Simulation summary

We ran DD-r2SCANH+SOC on SeO2 [Pmc2_1] and found that its calculated maximum gap around the Fermi energy is 5.707 eV and its calculated ε(lowest unoccupied) − ε(highest occupied) is 5.707 eV.
We ran HSE on ordered In0.6Al0.4Sb [R3m] and found that its heat of formation is -0.2 eV per atom.
When a sulfur-on-iodine substitution in a sheet of SrHI (substituted fraction x = 1/8) is calculated with DFT-LDA (remark: doubtful: it includes the strain energy of another functional's geometry), the ΔE_sub is 2.1 eV.
When an erbium-on-magnesium substitution in MgGeO3 ilmenite (substituted fraction x = 1/8) is calculated with MACE-MPA-0 (machine-learned potential), the ΔE_sub is -1.2 eV.
We ran r²SCAN on the (100) surface of ScPtIn2 [I4/mmm] (9.0 Å film) and found that its E_vac − E_F is 4.1 eV.
We ran DFT-LDA on an In4AgMg5(110) slab [P4/mmm] (6.9 Å thick film) and found that its calculated energy band gap is 0.0 eV.
We ran DFT-LDA on neutral tellurium on the tin site in SnMnTl2Te4 [I-42m] (32-atom host supercell) (remark: not the ground state) and found that its net spin magnetic moment per cell is 20 μB and its maximum atom-resolved spin moment is 4.638 μB.
When a rhombohedral Ni3Se2(10-10) slab [R32] (8.6 Å thick film) is calculated with r²SCAN, the DOS within ~0.2 eV of E_F is 0.582 states/eV per atom.